Simulation summary

Compound; Space group; Functional; Remark; Barrier to splitting adsorbed O2 in RPBE [eV]; Barrier to splitting gaseous O2 in RPBE [eV]; Energy of O2's fragments side by side in RPBE [eV]; Transition-state energy for splitting O2 in RPBE [eV]
monoclinic Pd6B(0 0 1) slab; C2/c; RPBE; on (001), next to Pd; 1.072; 0.90; -0.60; 0.90